Calculated properties

## Cs$_2$SbOF$_5$ (I4mm), Vac$_\text{Cs}$ (q = 0), supercell of 36 atoms
HLE17 results
net spin magnetic moment per cell: 1.031 Bohr magnetons
highest spin magnetic moment among all atomic sites: 0.277 Bohr magnetons